DFT-r2SCAN gives Ba3CaO4 (Amm2, no. 38) a powder d of 1.89 pm/V, a largest d with pump and harmonic polarised alike of 2.66 pm/V and a Miller ratio of 0.087 pm/V. DFT-r2SCAN gives Pt5PbSi (P4/mmm, no. 123) a superconducting temperature at other mu star (0.10) of 0.00 K and a superconducting temperature at other mu star (0.16) of 0.00 K. r2SCAN + spin-orbit coupling predicts that n-type carriers in wurtzite-derived MgGeN2 has a highest power factor over relaxation time (300 K) of 2.1 ×10¹⁰ W/(m K² s), a highest power factor over relaxation time (600 K) of 5.8 ×10¹⁰ W/(m K² s) and a highest power factor over relaxation time (900 K) of 10 ×10¹⁰ W/(m K² s). DFT-r2SCAN predicts that ZrCuSiAs-type LaZnAsO (P4/nmm) has a static permittivity of 24.2.